Computed values

Compound & Space group & Functional & Result \\
\hline
Al1 Ga4 Ir1 Y1 & P4/mmm, #123 & r2SCAN & wavelength (dip in reflectance) 430 nm; reflectance (dip in reflectance) 46 % \\
CaSc2Co9 & R-3m & r2SCAN & field gradient Vzz (Ca) 2.60 ×10²¹ V/m²; field gradient's asymmetry (Ca) 0.00; quadrupole coupling size (Ca) 2.57 MHz; highest NQR line (Ca) 0.550 MHz; field gradient Vzz (Sc) 0.87 ×10²¹ V/m²; field gradient's asymmetry (Sc) 0.00 \\
Mg3 Rh2 Sr4 & C2/m, #12 & r2SCAN & field gradient Vzz (Rh) -6.01 ×10²¹ V/m²; field gradient's asymmetry (Rh) 0.63 \\
Ba6 Ge1 P2 & C2/m, #12 & r2SCAN+rVV10 & nearest neighbours (Ba–P) 3.11 Å; nearest neighbours (Ba–Ge) 3.44 Å \\
TiCu4ZnAl2 & I41/amd & r2SCAN & mean Bader basin volume (Ti) 10.0 Å³; mean Bader basin volume (Cu) 16.2 Å³; mean Bader basin volume (Zn) 12.4 Å³; mean Bader basin volume (Al) 8.9 Å³ \\
GaAsO4·H2O & C2/c & r2SCAN & calculated band gap 3.91 eV \\
Cu1 Sb1 Se1 & Pnma, #62 & HSE06 & calculated least direct gap 0.57 eV; calculated band gap with spin-orbit coupling 0.35 eV; calculated least direct gap with spin-orbit coupling 0.43 eV \\
C₁₅H₁₃Cl₃N₄O₃S & P1̄, #2 & r2SCAN+rVV10 & calculated band gap 2.55 eV \\